Calculated properties

| Crystal | Symmetry | System | Method | Remark | Surface energy [J/m2] | lab value |
|---|---|---|---|---|---|---|
| (101)-oriented CoHf2 surface | No. 140 | - | r2SCAN | - | 2.1 | - |
| (310)-oriented cubic perovskite SrCsCl3 surface | - | - | r2SCAN+rVV10 | perhaps lowered by a distortion | 0.3 | - |
| (110)-oriented Hf2N surface | No. 136 | - | r2SCAN | - | 2.4 | - |
| ZrCo6Ge6 | P6/mmm | (10-10) surface, no spin | r2SCAN | - | 1.8 | - |
| (111)-oriented SnCoRh2 surface | No. 139 | - | r2SCAN | - | 1.9 | - |
| BaCu5As3 | Cmcm | (021) surface | r2SCAN | - | 0.8 | - |
| (10-1)-oriented HgGeS surface | No. 11 | - | r2SCAN+rVV10 | - | 0.3 | - |
| (102)-oriented SnGaCo surface | No. 62 | - | r2SCAN | - | 1.0 | - |
| (001)-oriented AuPd6Fe surface | No. 123 | - | r2SCAN | - | 1.5 | - |
| (111)-oriented ZnRu5Si4 surface | No. 123 | - | r2SCAN | - | 2.1 | - |
| (31-3)-oriented Al3InN4 surface | No. 8 | - | r2SCAN | - | 2.0 | - |
| (101)-oriented SrBa3Sb2O9 surface | No. 2 | - | r2SCAN | perhaps lowered by a distortion | 1.0 | - |
| MnRh3 | Pm-3m | (111) surface | r2SCAN | - | 2.0 | - |
| (100)-oriented Si-I surface | - | - | r2SCAN | - | 1.5 | surface energy 1.36 J/m² (diamond, single crystal, (100) face) |
| (100)-oriented Ga2Fe3Mn3 surface | No. 47 | - | r2SCAN | - | 1.9 | - |
| (101)-oriented CoHfSi3 surface | No. 65 | no spin | r2SCAN | - | 1.9 | - |
| (001)-oriented Co4ScGe6 surface | No. 121 | no spin | r2SCAN | - | 1.4 | - |
| CuGaGeS4 | I-4 | (100) surface | r2SCAN | - | 0.7 | - |
| (201)-oriented AgTe5 surface | No. 63 | - | r2SCAN+rVV10 | - | 0.4 | - |
| (10-11)-oriented RhLa2Ge3 surface | No. 191 | - | r2SCAN | - | 1.2 | - |
| (101)-oriented In2SrO4 surface | No. 62 | - | r2SCAN | - | 1.4 | - |
| (112)-oriented SnAu2Pd5 surface | No. 139 | - | r2SCAN | - | 1.4 | - |
| (101)-oriented ZnGeAsP surface | No. 24 | - | r2SCAN | - | 0.8 | - |
| (211)-oriented SnHgRb2Se4 surface | No. 121 | - | r2SCAN | - | 0.3 | - |